DFT results

Compound & Space group & Case & Theory & Remark & Result & observed \\
\hline
NbWMo & Fmm2 & (100) surface, 8.0 Å film & GGA-PBE & - & work function 4.0 eV & - \\
TaNbAsP & Imm2 & - & PET-OMAD-S (machine-learned potential) & - & bulk modulus 177 GPa & - \\
Ga2PAs & P3m1 & (11-20) facet, 5.9 Å film & GGA-PBEsol & - & electron affinity 4.6 eV & - \\
Ge4SSe2Te & Pm & Sb-for-Se substitution (site 1 of 2), 1 in 8 & rVV10 & - & substitution energy 1.5 eV & - \\
Be3HgS2Se2 & R3m & (11-20) surface, 9.1 Å film & GGA-PBEsol & - & ionization potential 5.3 eV & - \\
MoSSe & P-3m1 & freestanding sheet, 3 layers & PBE+D3(BJ) & doubtful & ionization potential 4.6 eV & - \\
Re7B3 & P6_3mc & S-for-B substitution, 8.33% S & r2SCAN meta-GGA & - & density of states within about 0.4 eV of the Fermi level 0.508 states/eV per atom & - \\
CaCuF4 & I4/mcm & neutral Ca vacancy, 24-atom cell & GGA-PBE & - & mean outward shift of the defect site's first shell of neighbours 0.246 Å; largest shift of a host atom 0.322 Å & - \\
TiSiC2 & P3m1 & (11-20) facet, 6.4 Å film & GGA-PBE & - & calculated band gap 0.9 eV & - \\
B20 PtAl & - & (001) facet, 9.8 Å film & WC & doubtful: it includes the strain energy of another functional's geometry & surface energy 1.6 J/m² & - \\
KAlTi2O6 & Amm2 & (110) facet, 4.3 Å film & GGA-PBEsol & - & surface energy 0.6 J/m² & - \\
CdSn2O3 & C2/m & N-for-O substitution (next to 1 Cd and 3 Sn), 1 in 18 & PBE+D3(BJ) & - & net spin moment of the cell 1 μB; largest spin moment on one atom 0.115 μB & - \\
CoSn2 & I4/mcm & - & r2SCAN+rVV10 & - & formation energy 0.0 eV per atom & - \\
Bi2Sb2TeSe5 & - & freestanding sheet & PET-OMat-S (machine-learned potential) & - & energy of mixing from BiSbTe3 and BiSbSe3 as such sheets 19.18 meV/atom & - \\
Y4PN3 & Pm-3m & - & GGA-PBE & - & formation energy -1.4 eV per atom & - \\
Ta2V3Si & P6_3/mmc & - & PET-OMat-S (machine-learned potential) & - & formation energy -0.3 eV per atom & - \\
ScTaC2 & R-3m & neutral C interstitial, 28-atom cell & GGA-PBE & - & density of states within about 0.4 eV of the Fermi level 0.199 states/eV per atom & - \\
TaNbP2 & Imm2 & (100) facet, 8.3 Å film & GGA-PBE & - & work function 4.1 eV & - \\
4H-germanium & - & (0001) facet, 13.4 Å film, hydrogen-capped & GGA-PBEsol & - & electron affinity 4.1 eV & - \\
GeSiO4 & Pc & (010) facet, 14.1 Å film & PBE0@PBE & - & calculated smallest direct gap 5.675 eV & - \\
NaBH4 & P42/nmc & (001) surface, 14.5 Å film & HSE06 hybrid DFT & - & ionization potential 7.7 eV & - \\
PdSeS & P2_1/c & (001) facet, 8.7 Å film & GGA-PBEsol & - & mean distance to the nearest neighbour 2.267 Å; distance between the film's outermost nuclei 7.738 Å; shortest distance between two atoms 2.044 Å & - \\
orthorhombic lead hafnate & Pbam & neutral vacant Hf site, 40-atom cell & GGA-PBEsol & - & mean outward shift of the defect site's first shell of neighbours 0.226 Å; largest shift of a host atom 0.776 Å & - \\
K2AgCl3 & I4/mmm & - & GGA-PBE & - & lattice constant a 4.393 Å; lattice constant c 17.88 Å; density 2.815 g/cm³; mean distance to the nearest neighbour 2.836 Å; mean distance from Ag to its 6 nearest neighbours 2.984 Å & - \\
silver nitrite & Imm2 & S-for-N substitution, 1 in 8 & rVV10 & - & calculated widest gap near the Fermi level 0.460 eV; calculated gap between filled and empty levels 0.460 eV & - \\
ZrTiO4 & Pmn21 & (100) surface, 7.8 Å film & GGA-PBEsol & - & surface energy 0.5 J/m² & - \\
GeSi5N8 & R-3m & Ce-for-Si substitution (4-fold site), 1 in 20 & SevenNet-0 (machine-learned potential) & - & substitution energy 0.6 eV & - \\
SnSiO4 & Cmmm & F-for-O substitution (next to 2 Si), under +1% of biaxial strain in the (001) plane ({001} on the underlying tetragonal axes), 12.5% F & GGA-PBEsol & - & lattice constant a 6.338 Å; lattice constant b 6.502 Å; lattice constant c 3.079 Å; mean distance from the doped site to its 2 nearest neighbours 1.980 Å; change in volume per atom 4.788 % & - \\
aluminum & Fm-3m & (111) facet, 9.3 Å film & EAM (force field) & - & surface energy 0.9 J/m² & Al (Fm-3m): mean surface energy 1.14 J/m² (at 23-32% of melting temperature, possibly oxidized surface, void annealing) \\
beta-brass (CuZn) & - & (110) facet, 10.3 Å film & optB88-vdW & - & calculated band gap 0.0 eV & bulk CuZn (Pm-3m): band gap 0 eV (metallic, no gap) \\
indium monotelluride & R3m & freestanding sheet, 1 layer & r2SCAN+D3(BJ) & - & hole mass (harmonic mean over directions) 2.785 m_e & - \\
L12 Ni3Fe & - & (111) facet, 8.2 Å film & GGA-PBE & - & density of states within about 0.2 eV of the Fermi level 0.843 states/eV per atom; spin polarisation near the Fermi level -69.31 %; largest spin moment on one atom 2.971 μB & - \\